First-principles data

We ran DFT (r2SCAN) on CoPS (Pmn21) and found that its formation energy per atom is -0.63 eV atom⁻¹.

We ran hybrid DFT (HSE06) on Ga₄Zn₂Ag₅ (C2/m, no. 12) (remark: doubtful: it includes the strain energy of another functional's geometry) and found that its formation energy per atom is -0.01 eV atom⁻¹.

When Ba2Sr6Ca (C2/m) is calculated with PET-OMat-S (machine-learned potential), the formation energy per atom is 0.01 eV atom⁻¹.

We ran DFT (PBEsol) on Zr4Ti4Zn4GaSi3 (I222) and found that its formation energy per atom is -0.45 eV atom⁻¹.